- sinoite (Si2N2O), complex of an oxygen-on-nitrogen antisite and a nitrogen-on-oxygen antisite, charge 0, atom: O with 3 Si at 1.73 to 1.91 Å, part of the defect: HSE06 ΔSCF on r2SCAN geometries (remark: such values missed their lab check) core-level O 1s binding-energy shift (relative to the perfect crystal) 1.83 eV
- clean m-HfO2(001), etch step *OH + *OH → *O + H2O(g) (H2O forming from OH and a neighbouring OH; once the site has reacted with 2 HBr), simulation cell with a 1.06 nm² cross-section parallel to the surface: r2SCAN+rVV10 (remark: not checked against measurements; the initial surface may have a lower form; the surface is metastable, as it has a lower form) activation barrier 1.39 eV, overall barrier (largest rise from any state to a later one, desorption included) 1.90 eV